Computed values

Task: estimate the HSE06 result for CdHg<sub>2</sub>Mg<sub>2</sub>Te<sub>5</sub> (space group R3m).
Answer: computed band gap E<sub>g</sub> 0.86 eV

Task: estimate the G0W0+BSE result for Mg3Ga2O6 (space group R3m) (-2.4% biaxial strain in the (0001) plane, other dimensions held).
Answer: refractive index n at 589 nm with electron-hole interaction 1.805

Q: What does PET-MAD-S 1.6 (machine-learned potential) give for TiTa<sub>2</sub>W<sub>3</sub> (space group P4/mmm)?
A: The modulus of rigidity (Hill average) is 46.00 GPa, the aggregate Young's modulus Y (VRH) is 127.9 GPa, the elastic constant C<sub>11</sub> is 248.0 GPa, the elastic constant C<sub>12</sub> is 167.6 GPa, the elastic constant C<sub>13</sub> is 170.7 GPa and the elastic constant C<sub>33</sub> is 237.6 GPa.

Q: What does HSE06 give for La<sub>3</sub>Zn<sub>2</sub> (space group I4/mmm)?
A: The N(E) within ~0.4 eV of E<sub>F</sub> is 0.790 states/eV per atom.

Q: What does r2SCAN give for In<sub>2</sub>AlNAs<sub>2</sub> (space group P3m1)?
A: The volume is 22.0 Å^3/atom.

Task: estimate the optB88-vdW result for PdCuGa<sub>2</sub> (space group P4/mmm).
Answer: N(E) within ~0.2 eV of E<sub>F</sub> 0.251 states/eV per atom and mean Fermi speed 9.997 10⁵ m/s

Task: estimate the SCAN+rVV10 result for BaCaZnSn (space group F-43m) (remark: doubtful: the gap is so narrow that the bands may be crossed or inverted).
Answer: computed band gap E<sub>g</sub> 0.09 eV

Q: What does PBEsol give for MgPb<sub>4</sub>Se<sub>5</sub> (space group R3m) (remark: doubtful)?
A: The average electronic part of the relative permittivity is 8.235 and the zero-frequency electronic refractive index (directional average) is 2.870.

Task: estimate the r2SCAN result for SrH<sub>4</sub>O<sub>2</sub>BrCl (space group Cm).
Answer: elastic-constant Debye temperature T<sub>D</sub> 177.0 K

Task: estimate the HSE06 result for In<sub>2</sub>Ga<sub>2</sub>AsSb<sub>3</sub> (space group Pmm2) (-2% (100) biaxial strain).
Answer: computed lowest direct bandgap 0.336 eV

Task: estimate the r2SCAN result for Cu<sub>3</sub>Sn (space group I4/mmm).
Answer: frequency of the lowest Γ-point optical mode (negative values denote imaginary frequencies) 101.2 cm^-1

Q: What does HSE06 give for thortveitite-type indium germanate?
A: The minimum distance from Ge to its nearest neighbors is 1.724 Å and the longest center-to-vertex distance in the Ge coordination polyhedron is 1.754 Å.

Q: What does r2SCAN give for MgFePt<sub>2</sub> (space group P4/mmm) ((001) plane strained biaxially by +1%, remaining dimensions unchanged) (remark: without LO-TO splitting)?
A: The highest phonon wavenumber at q = 0 (without LO–TO splitting) is 296 cm^-1.

Task: estimate the HSE06 result for Li<sub>2</sub>TiN<sub>2</sub> (space group P-3m1) (uniaxial strain ∥ [1-100]: +2.4%).
Answer: computed lowest direct bandgap 2.429 eV

Task: estimate the PBEsol result for TiSiC2 (space group Pmc21) (remark: doubtful: it relaxed to a cell whose proportions differ from the given one's by over 8%).
Answer: heat of formation -0.14 eV/atom

Q: What does MACE-MPA-0 (machine-learned potential) give for Mg<sub>2</sub>CdZnO<sub>4</sub> (space group R3m) (+3% uniaxial deformation along [0001], cell otherwise fixed)?
A: The E<sub>strained</sub> − E<sub>unstrained</sub> is 8.197 meV atom⁻¹ and the stress along the uniaxial loading direction (positive for tension) is 8.049 GPa.

Task: estimate the vdW-DF2 result for SrCaOTe (space group P63mc).
Answer: frequency of the lowest Γ-point optical mode (negative values denote imaginary frequencies) 46.56 cm^-1

Q: What does r2SCAN give for Na<sub>2</sub>HgBr<sub>2</sub>I<sub>2</sub> (space group P1)?
A: The volume is 39.9 Å^3/atom.

Task: estimate the PET-MAD-S 1.6+D3(BJ) (machine-learned potential) result for Bi<sub>4</sub>Se<sub>4</sub>ICl<sub>3</sub> (space group Cm).
Answer: bulk modulus B<sub>0</sub> 21 GPa

Task: estimate the rev-vdW-DF2 result for YInSe3 (space group R3m).
Answer: frequency of the lowest Γ-point optical mode (negative values denote imaginary frequencies) 29.21 cm^-1

Q: What does r2SCAN give for ScAsO<sub>3</sub> (space group R3m)?
A: The static dielectric constant κ is 9.3.

Q: What does r2SCAN give for Mg<sub>2</sub>Hg<sub>3</sub>Zn<sub>3</sub>S<sub>8</sub> (space group P3m1)?
A: The heat of formation is -0.84 eV/atom.

Task: estimate the HSE06 result for K<sub>2</sub>MgZnAu<sub>2</sub>Se<sub>4</sub> (space group C222) (remark: doubtful).
Answer: directionally averaged hole effective mass (harmonic mean) 0.470 mₑ

Q: What does HSE06 give for Sc<sub>6</sub>WO<sub>12</sub> (space group R-3) (+1.8% shear deformation between [1-100] and [0001])?
A: The computed band gap E<sub>g</sub> is 4.77 eV.

Task: estimate the Vashishta (force field) result for coesite (silica) (-1% (010) biaxial strain).
Answer: E<sub>strained</sub> − E<sub>unstrained</sub> 0.773 meV atom⁻¹ and half-trace of the in-plane stress tensor (compression negative) -1.066 GPa

Task: estimate the PBEsol result for BaAlGaSn2 (space group I-4m2).
Answer: computed band gap E<sub>g</sub> 0.00 eV

Task: estimate the HSE06 result for Ga<sub>2</sub>At<sub>3</sub> (space group I4<sub>1</sub>/amd) (-0.75% (110) biaxial strain).
Answer: volume 37.4 Å^3/atom

Task: estimate the PET-MAD-S 1.6 (machine-learned potential) result for YAgSe2 (space group P-421m).
Answer: elastic constant C<sub>44</sub> 27.85 GPa, polycrystalline Poisson's ratio ν (Hill average) 0.279, longitudinal acoustic velocity (polycrystalline average) 3.950 km s⁻¹, transverse sound velocity v<sub>t</sub> of the polycrystalline aggregate 2.186 km s⁻¹ and elastic-constant Debye temperature T<sub>D</sub> 249.4 K

Q: What does r2SCAN+D3(BJ) give for ZnPSe<sub>2</sub>S (space group P-1)?
A: The heat of formation is -0.45 eV/atom.

Task: estimate the DD-RSH-CAM result for ilmenite-type calcium stannate (+1% (0001) biaxial strain).
Answer: computed lowest direct bandgap 6.465 eV

Q: What does HSE06 give for MgSiO3 post-perovskite (space group Cmcm) (-1% uniaxial strain along [010])?
A: The computed band gap E<sub>g</sub> is 7.10 eV.
In experiments on unstrained MgSiO3 (enstatite, Pbca), the band gap is 8.8 eV (300 K, normal-incidence specular reflectance).

Q: What does LDA give for CsHgBiF<sub>6</sub> (space group P312) (remark: doubtful)?
A: The directionally averaged hole effective mass (harmonic mean) is 4.617 mₑ.